DFT results

Crystal  System  Method  Remark  Result
amorphous AlN  reaction Al-N + HF → Al-F + H-N of one molecule with one Al-N bond, at one 1.86 Å bond picked for a low product, with the attacked Al bonded to 4 N, and the leaving N to 4 Al at angles of 94°, 101° and 139° to the bond  PBE0-D3(BJ) on r²SCAN+rVV10 geometries  a learned potential made the glass; the molecule falls apart with no barrier; the attacked bond doesn't fully break  calculated E_g(Γ) of the product cell 4.63 eV
non-crystalline SiC hydrogenated to 42 at.% H (cell formula Si₄₀C₄₄H₆₀)  reaction Si-Si + H2O → Si-OH + H-Si of one molecule with one Si-Si bond, at one 2.49 Å bond picked for a low product, with the attacked Si bonded to 1 H, 2 C and 1 Si, and the leaving Si to 3 C and 1 Si at angles of 98°, 107° and 135° to the bond  r²SCAN+rVV10  the glass is a bond-switching model  calculated E_LUMO − E_HOMO at Γ for the starting cell without the molecule 3.07 eV; calculated zone-centre energy gap of the cell before the neighbouring molecule reacts 3.06 eV; calculated zone-center band gap of the transition-state supercell 2.84 eV; calculated E_g(Γ) of the product cell 3.16 eV